ordered HfSn$_{0.5}$Si$_{0.25}$Ge$_{0.25}$O$_{4}$ [#115] by MACE-MPA-0 (machine-learned potential) (remark: doubtful: the cell and its end members may not have kept one structure) => energy of mixing from Hf2SnSiO8 and Hf2SnGeO8 in the I-4m2 structure 1.194 meV/atom